Formula, Functional, Normal stiffness [GPa/nm], Shear stiffness [GPa/nm], Gap between the layers' outermost nuclei [Å]
CrPS₄ homobilayer, r2SCAN+rVV10, 48.9, 17.6, 2.495